First-principles data

With r2SCAN+rVV10, we obtain for cesium mercury neptunium sulfide (CsHgNpS₃) (Cmcm, orthorhombic) a hole mass parallel to the c-axis of 0.77 m₀, a hole mass along the a-axis of 0.85 m₀ and a b-axis hole effective mass of 40 m₀. With r2SCAN+rVV10, we obtain for C16H15NOS (P1) a hole effective mass at 15° from the a axis of 5.4 m₀, a hole effective mass at 8° from [011̄] of 14 m₀ and a hole effective mass at 21° from [111] of 44 m₀. With r2SCAN+U, we obtain for strontium scandium tungsten oxide (Sr₂ScWO₆) (P1̄, triclinic) a m* of holes at 14° from the normal to (001) of 3.4 m₀ and a hole effective mass at 14° from [11̄0] of 4.2 m₀. With r2SCAN+rVV10, we obtain for C₆H₁₆F₄N₂Si (P2₁, monoclinic) a hole mass 12° off the c-axis of 2.4 m₀, a b-axis hole effective mass of 4.5 m₀ and a hole effective mass at 12° from the a* axis of 14 m₀. With r2SCAN meta-GGA, we obtain for LiCuAl2S4 (I-4) a valence-band hole effective mass within the ab plane of 5.0 m₀ and a hole mass parallel to the c-axis of 8.9 m₀. Calculations on cesium lithium zinc fluoride (Cs₂Li₂ZnF₆) (R3̄m, rhombohedral) with r2SCAN meta-GGA yield a valence-band hole effective mass within the ab plane of 20 m₀ and a hole mass parallel to the c-axis of 15 m₀. With r2SCAN+U+rVV10, we obtain for thallium cadmium cobalt chloride (TlCdCoCl₅) (C2/c, monoclinic) a hole effective mass at 7° from [101] of 1.9 m₀, a hole effective mass at 3° from [101̄] of 2.8 m₀ and a b-axis hole effective mass of 3.2 m₀. With r2SCAN+rVV10, we obtain for C₁₆H₁₆CuN₄O₈ (P1̄, triclinic) a hole mass 4° off the c-axis of 4.4 m₀ and a hole mass 4° off the (010) normal of 9.7 m₀. Calculations on Li(NH₃)B₃H₈ (Cc, monoclinic) with r2SCAN+rVV10 yield a b-axis hole effective mass of 5.0 m₀, a hole effective mass at 4° from [101] of 5.3 m₀ and an effective hole mass m_h parallel to [101̄] of 11 m₀. Calculations on yttrium cobalt fluoride (YCoF₇) (P2₁/c, monoclinic) with r2SCAN+U yield a m* of holes at 16° from the normal to (001) of 7.4 m₀ and a b-axis hole effective mass of 24 m₀. Calculations on LaTa₂O₅N (P2₁, monoclinic) with r2SCAN meta-GGA yield a hole mass 9° off the c-axis of 2.8 m₀, a b-axis hole effective mass of 7.2 m₀ and a hole effective mass at 9° from the a* axis of 15 m₀. With r2SCAN meta-GGA, we obtain for Be₂Ge₂As₃P (C2, monoclinic) a hole effective mass at 20° from the a axis of 0.21 m₀, a b-axis hole effective mass of 0.32 m₀ and a m* of holes at 20° from the normal to (001) of 0.83 m₀.